First-principles data

tetragonal TiNb2Si2 [P4/mbm], Ge_Si center, 1 in 12 | DFT (r2SCAN) | electronic density of states near the Fermi level (within about 0.4 eV): 0.334 states/eV per atom
trigonal Ba3YHf2O9 [P-3m1], V_Ba^× center (site 1 of 2), 30-atom cell | DFT (PBEsol) | electronic density of states near the Fermi level (within about 0.4 eV): 0.873 states/eV per atom
monoclinic Ta3Nb8 [C2/m], Hf_Ta center (site 1 of 2), 16.7% Hf | DFT (PBEsol) | electronic density of states near the Fermi level (within about 0.4 eV): 1.393 states/eV per atom
rhombohedral Ti2HfNb2C5 [R3m] | WC | electronic density of states near the Fermi level (within about 0.4 eV): 0.281 states/eV per atom
In3GaP2Sb2 [R3m], neutral In vacancy (next to 4 P), 32-atom cell | AM05 | electronic density of states near the Fermi level (within about 0.4 eV): 0.267 states/eV per atom
monoclinic Mg3Cu8Zn [Cm], Pt_Cu center (site 3 of 4), 1 in 24 | DFT (r2SCAN) | electronic density of states near the Fermi level (within about 0.4 eV): 0.354 states/eV per atom
tetragonal MnFe3Se4 [P-42m], In_Mn center, 1 in 4 | DFT (r2SCAN) | electronic density of states near the Fermi level (within about 0.4 eV): 0.415 states/eV per atom | spin polarisation near the Fermi level: -13.06 % | net μ_spin per cell: 1.995 μB | largest atomic spin magnetic moment: 3.756 μB
tetragonal Zr2Fe2In [P4/mbm], Na_Zr center, 1 in 12 | hybrid DFT (HSE06) | electronic density of states near the Fermi level (within about 0.4 eV): 0.462 states/eV per atom | spin polarisation near the Fermi level: 0.23 % | net μ_spin per cell: 28.53 μB | largest atomic spin magnetic moment: 3.131 μB